{"formula": "rubidium gallium vanadium fluoride (Rb4GaVF12)", "sg": "P-3m1, no. 164", "xc": "r²SCAN+D3(BJ)", "remark": "without LO-TO splitting", "highest optical phonon frequency at Γ [1/cm]": 692}
{"formula": "Na6BiSbO8", "sg": "P2", "case": "-1.5% biaxial strain in the (100) plane", "xc": "PBEsol", "remark": "doubtful", "harmonic average of the effective mass of holes over crystal directions [m_0]": 4.342}
{"formula": "SSeW", "sg": "P-6m2, no. 187", "case": "under biaxial strain of -1.6% in the (0001) plane", "xc": "PET-MAD-S 1.6+D3(BJ) (machine-learned potential)", "elastic strain energy [meV/atom]": 8.237, "average in-plane normal stress (+ tensile, − compressive) [GPa]": -4.388}
{"formula": "hafnium titanium oxide (Hf3TiO8)", "sg": "P-43m, no. 215", "xc": "PBE", "remark": "without LO-TO splitting", "highest optical phonon frequency at Γ [1/cm]": 720}